{"compound": "monoclinic hafnia", "system": "Be-for-Hf substitution (Be(Hf)), C1-symmetric defect with net charge -2", "method": "HSE06 at r2SCAN's lattice", "⟨d(Be–O)⟩ over 3 O neighbors of the defect Be [Å]": 1.551}
{"compound": "monoclinic gallium(III) oxide", "system": "Cl–Be complex (Cl(O)–Be(Ga)), charge 0, at a 4-fold site of Ga and a 3-fold site of O, Cs symmetry", "method": "RPBE at r2SCAN's lattice", "⟨d(Be–O)⟩ over 3 O neighbors of the defect Be [Å]": 1.601}